Simulation summary

| Formula | System | Theory | Remark | Theoretical energy gap of the pure host crystal [eV] |
|---|---|---|---|---|
| WS2 (2H polytype, P63/mmc) containing 5.7×10²⁰ Cl atoms per cm³ on 1.56% of its S lattice sites | bulk layered material, dopants in the neutral charge state, periodically repeated, pristine-host r2SCAN+rVV10 cell, Cs (m) point symmetry at the dopant site, without SOC | LAK on r2SCAN+rVV10 geometries | not checked against measurements | 1.193 |
| B-substituted InGaZnO4 (R3m, 11.1% of the Ga sublattice, 1.4×10²¹ cm⁻³) | ordered uncharged dopants of point symmetry m, crystal with separate gallium and zinc layers, r2SCAN-optimized lattice of the undoped material, spin-orbit effects ignored | HSE06 on r2SCAN geometries | not checked against measurements | 2.995 |
| BN in the cubic F-43m structure with 6.25% of the B atoms replaced by Cd (5.3×10²¹ cm⁻³) | neutral dopants in a periodic supercell, undoped r2SCAN lattice parameters, without SOC | HSE06 on r2SCAN geometries | not checked against measurements | 5.787 |
| 3C-SiC (F-43m) containing 1.5×10²¹ cm⁻³ of substitutional Cd_C (3.12% of the C sublattice) | neutral dopants in a periodic supercell, undoped r2SCAN lattice parameters, without SOC | TASK on r2SCAN geometries | not checked against measurements | 1.990 |
| Nb-doped rutile GeO2 (P42/mnm) with 6.25% of the Ge sites substituted (2.2×10²¹ cm⁻³) | neutral dopants in a periodic supercell, undoped r2SCAN lattice parameters, without SOC | LAK on r2SCAN geometries | not checked against measurements | 2.866 |
| In2O3 (cubic, Ia-3) with a substitutional Bi content of 9.5×10²⁰/cm³ (3.12% of In lattice sites) | uncharged dopants in a regular array, each next to 6 oxygen atoms, r2SCAN lattice as before doping, point symmetry -3 at the dopant, SOC ignored | LAK on r2SCAN geometries | not checked against measurements | 1.913 |
| AlAs (F-43m) with C on 6.25% of the Al sites (1.4×10²¹ cm⁻³) | periodic array of neutral dopants, at the undoped r2SCAN lattice, no spin-orbit coupling | TASK on r2SCAN geometries | not checked against measurements | 2.451 |
| cadmium-doped InSb (F-43m) with a dopant concentration of 9.0×10²⁰ atoms/cm³ (6.25% of the indium replaced) | periodic doping, neutral charge state, lattice vectors held at pristine r2SCAN+rVV10 values, SOC off | r2SCAN | not checked against measurements | 0.106 |